We ran r2SCAN on Cl4 Pb1 Sr1 in Pmn2₁ and found that its electronic contribution to the dielectric constant is 3.86.

We ran r2SCAN on Th2Si(P2O7)3 in P63/m and found that its electronic contribution to the dielectric constant is 2.52, its minimum optical phonon frequency at q = 0 is 35 1/cm and its frequency of the highest optical mode at the Γ point (LO–TO splitting included) is 1286 1/cm.